Simulation summary

Ca$_2$PbCl$_6$ (space group P-31m) by rev-vdW-DF2 -> arithmetic mean of the Voigt and Reuss shear moduli 8.85 GPa, VRH-averaged elastic modulus E 22.77 GPa, C$_{11}$ 45.99 GPa, C$_{12}$ 13.66 GPa, C$_{13}$ 9.88 GPa